DFT results

MoSi2 in I4/mmm, manganese-on-silicon substitution (Mn_Si) | PBEsol | m_loc(Mn defect), sign relative to the total moment of the cell: 3.35 μ_B